Computed values

Calculations on Cs3KAu3 in C2/m, no. 12 with r2SCAN yield a DOS at the Fermi level of 0.28 per eV per atom.

Calculations on Ni2PtGe in P4/mmm with r2SCAN yield a DOS at the Fermi level of 0.36 per eV per atom.

With r2SCAN, we obtain for Y3Rh9Si2Bi3 in P-62m, no. 189 a DOS at the Fermi level of 0.41 per eV per atom.

With r2SCAN, we obtain for PdAgZn3 in P2_1/m, no. 11 a DOS at the Fermi level of 0.25 per eV per atom.

Calculations on MnRuAs in P-62m, no. 189 with r2SCAN yield a DOS at the Fermi level of 0.20 per eV per atom.

Calculations on Bi4I in C2/m, no. 12 with r2SCAN+rVV10 yield a DOS at the Fermi level of 0.28 per eV per atom.

With r2SCAN, we obtain for SrHfRh2 in P4/mmm, no. 123 a DOS at the Fermi level of 0.35 per eV per atom.

Calculations on Sc4Rh2PtZn in R-3m, no. 166 with r2SCAN yield a DOS at the Fermi level of 0.46 per eV per atom.

Calculations on La2TiPd3Sn4 in P-4m2, no. 115 with r2SCAN yield a DOS at the Fermi level of 0.42 per eV per atom.

Calculations on ScAl in Pbam, no. 55 with r2SCAN yield a DOS at the Fermi level of 0.53 per eV per atom.

Calculations on Ca6Pd2In in Immm, no. 71 with r2SCAN yield a DOS at the Fermi level of 0.59 per eV per atom.

With r2SCAN, we obtain for Sc2Pt6B in R-3m, no. 166 a DOS at the Fermi level of 0.33 per eV per atom.